PET-OMAD-S (machine-learned potential) gives a neutral La vacancy in La2PtPdP2 (space group P-6m2) (24-atom cell, from the pure elements) a formation energy of 4.76 eV.

LDA predicts that a (10-11)-oriented La1 Mg8 Sb6 surface (space group R-3, rhombohedral) (film thickness 13.3 Å) has a workfunction of 4.07 eV.

r2SCAN gives Ni1 S4 Zr2 (space group Cm, monoclinic) a volume of 19.4 Å³/atom.

r2SCAN+rVV10+SOC predicts that Ca_Y in Ir1 Ni1 Y2 (space group Fm-3m, cubic) (1 of 16 replaced) has a density of electronic states g(E) within roughly 0.4 eV on either side of the Fermi level of 0.518 states/eV per atom.

HSE06 predicts that Y2Co2Ga (space group Cmmm) has a calculated E_gap of 0.00 eV.

TASK gives Ba1 In4 O8 Sr1 (space group Pm, monoclinic) a median photon energy of the optical transitions of 10.53 eV.

HISS+SOC gives a (001) film of Au3Cu2 (about 13 Å thick ({111} on the underlying tetragonal axes), with Ag for the outermost Au) (remark: doubtful) a density of electronic states g(E) within roughly 0.2 eV on either side of the Fermi level of 0.247 states/eV per atom.

B1WC predicts that theta-aluminum(III) oxide has a calculated largest spacing between adjacent energy levels near the Fermi level of 6.289 eV and a calculated energy separation between the highest filled and lowest empty states of 6.289 eV. In the lab, Al2O3 (C2/m) shows a band gap of 7.4 eV (θ).

HSE06 predicts that Bi1 Cs1 Mg1 (space group P4/nmm, tetragonal) has a calculated direct band gap of 1.236 eV.

r2SCAN gives Ti1 Zn6 (space group R-3m, rhombohedral) a cell parameter a of 4.197 Å, a lattice parameter c of 20.83 Å, a crystallographic density D_x of 6.899 g/cc, an average nearest-neighbor distance ⟨d_NN⟩ of 2.533 Å and a minimum interatomic distance of 2.454 Å.

TM predicts that Sn substituting for Ga (4-fold site) in Ca2ZnGa3Al4 (space group P-4m2) (1 in 12) has a density of electronic states g(E) within roughly 0.4 eV on either side of the Fermi level of 0.253 states/eV per atom.

r2SCAN+D3(BJ) predicts that a neutral O vacancy (next to 1 Ta and 1 Ti) in MgTiTa2O8 (space group C2) (24-atom cell, from the pure elements) (remark: doubtful: it includes the strain energy of another functional's geometry) has a formation energy of 5.57 eV.

AM05 predicts that neutral V_Ni (next to 6 Al, 4 Ni and 2 Ti) in Al4 Mo1 Ni2 Ti1 (space group Pmm2, orthorhombic) (32-atom supercell, elemental reference states) (remark: doubtful: it includes the strain energy of another functional's geometry) has a formation energy of 1.51 eV.

PBEsol+D3(BJ) gives Br substituting for Se (site 4 of 4) in AlSe (space group P63mc) (1 in 24) (remark: doubtful: it includes the strain energy of another functional's geometry) a substitutional energy of 0.65 eV.

r2SCAN+SOC gives the (11-20) surface of Sc4GaGeC2 (space group P-6m2) (4.9 Å film) a density of electronic states g(E) within roughly 0.2 eV on either side of the Fermi level of 0.180 states/eV per atom.

PBEsol gives a (010)-oriented In3 Ir1 surface (space group Pnma, orthorhombic) (film thickness 12.5 Å) a workfunction of 3.96 eV.

PBEsol+D3(BJ) gives Se6 Si2 Sn1 (space group C2/c, monoclinic) (remark: doubtful: it includes the strain energy of another functional's geometry) a formation energy from the elements of -0.24 eV per atom.

r2SCAN+rVV10 predicts that the (11-20) surface of K4MgCdSn2 (space group P-6m2) (10.4 Å film) has an EA of 2.58 eV.

r2SCAN+rVV10 predicts that O1 Zr3 (space group R-3c, rhombohedral) (remark: doubtful: it includes the strain energy of another functional's geometry) has a formation energy from the elements of -1.57 eV per atom.

PBEsol predicts that Cu_Ag in Ag1 Al4 Ge2 Y1 (space group R-3m, rhombohedral) (1 of 4 replaced) has a density of electronic states g(E) within roughly 0.4 eV on either side of the Fermi level of 0.235 states/eV per atom.

PBEsol gives Al2 B3 Ga1 N6 (space group P31m, trigonal) an orientationally averaged electronic relative permittivity ε_r,∞ of 5.118, a direction-averaged n(0) of 2.262 and an optical anisotropy Δn (n_e − n_o) of 0.030.

r2SCAN gives Hg_Ga (site 1 of 5) in Al1 As3 Ga5 P3 (space group P3m1, trigonal) (1 of 15 replaced) a calculated largest spacing between adjacent energy levels near the Fermi level of 0.871 eV and a calculated energy separation between the highest filled and lowest empty states of 0.000 eV.

HSE06 gives Sb_Sn in fluorite-type PtSn2 (space group Fm-3m, cubic) (1 of 16 replaced) a substitutional energy of 0.43 eV.

HSE06 gives Al1 In2 Sc5 (space group I4/mmm, tetragonal) (remark: doubtful: it includes the strain energy of another functional's geometry) a formation energy from the elements of -0.37 eV per atom.

r2SCAN gives Cl_Se in Ag1 Sc1 Se2 (space group P-42_1m, tetragonal) (1 of 16 replaced) (remark: doubtful: the moment doesn't fit the electron count, so bands are partly filled on this k-mesh) a net spin magnetisation per cell of 0.781 μB and a maximum local spin moment of 0.153 μB.

vdW-DF-C09 gives SrCaPd2Ga4Si2 (space group C2) a density of electronic states g(E) within roughly 0.4 eV on either side of the Fermi level of 0.322 states/eV per atom.

HSE06 gives Ti2VPt (space group Ama2) a formation energy from the elements of -0.67 eV per atom.

HSE06 predicts that a neutral La vacancy (site 2 of 2) in CaLa3Se4 (space group Cmmm) (32-atom cell) has a density of electronic states g(E) within roughly 0.4 eV on either side of the Fermi level of 0.372 states/eV per atom.

SG4 predicts that a (110)-oriented C2 Hf1 Ta1 surface (space group P4/nmm, tetragonal) (film thickness 6.8 Å) has a density of electronic states g(E) within roughly 0.2 eV on either side of the Fermi level of 0.249 states/eV per atom.

LDA predicts that Sr_Ba in Ba1 Cu1 Pt1 (space group P-6m2, hexagonal) (1 of 8 replaced) (remark: doubtful: it includes the strain energy of another functional's geometry) has a substitutional energy of -0.08 eV.

PET-OMat-S (machine-learned potential) gives neutral V_Sr in Ni1 Si1 Sr1 (space group P4/nmm, tetragonal) (24-atom supercell, elemental reference states) a formation energy of 1.75 eV.

MACE-MPA-0 (machine-learned potential) gives In_Pt in lithium hexahydridoplatinate(IV) (space group Fm-3m, cubic) (1 of 8 replaced) a substitutional energy of 4.90 eV.